Calculated properties

- CsF (100) deposited on Y2O3 (110): r²SCAN+rVV10 with HSE06 band edges VBO (CsF − Y2O3) -2.13 eV, CBO (CsF − Y2O3) -0.459 eV
- P3121 GeO2(10-10) on Cmc21 Si2N2O(010), fit 2: r²SCAN+rVV10 with HSE06 band edges VBO (GeO2 − Si2N2O) -1.77 eV, CBO (GeO2 − Si2N2O) -2.98 eV
- Fm-3m NaBr(100) on P63mc InN(11-20): r²SCAN+rVV10 with HSE06 band edges VBO (NaBr − InN) -1.92 eV, CBO (NaBr − InN) 2.73 eV
- MgBr2 (0001) deposited on ScAlN2 (010) [wurtzite (10-10)]: r²SCAN+rVV10 with HSE06 band edges VBO (MgBr2 − ScAlN2) -3.91 eV, CBO (MgBr2 − ScAlN2) -2.66 eV